Computed values

formula, theory, result
"hexagonal MgB2(0001)/tetragonal W5Si3(101) interface, fit 2", r2SCAN+rVV10, work of separation 4.41 J/m²; shortest distance across 2.05 Å; contact potential 0.879 eV
tetragonal CuBS2(101) covered by cubic LiCl(100), r2SCAN+rVV10 with HSE06 band edges, valence offset (film less substrate) -3.71 eV; conduction offset (film less substrate) 1.45 eV
cubic ZnGa2O4(100)/monoclinic Al2O3(100) interface, r2SCAN+rVV10, shortest distance across 1.91 Å; interface dipole 0.695 eV
interface of AlSb0.25P0.75 with Ga0.875In0.125P (substrate: AlAs0.0625P0.9375(110)), HSE06+SOC, electron barrier from the first layer into the second 0.778 eV; hole barrier from the first layer into the second 0.348 eV; calculated first layer's gap 1.03 eV; calculated second layer's gap 2.16 eV